Computed values

Compound, Symmetry, Case, Functional, Result
hexagonal MoAl₅, P6₃22, "Li-for-Al substitution (Li(Al)) (site 2 of 3), x_Li = 10%", DFT (LDA), density of states within about 0.4 eV of the Fermi level 0.509 states/eV per atom
orthorhombic VAsTe, Immm, -, DFT-r2SCAN, density of states within about 0.4 eV of the Fermi level 0.474 states/eV per atom; spin polarisation near the Fermi level 42.63 %; largest spin moment on one atom 1.237 μB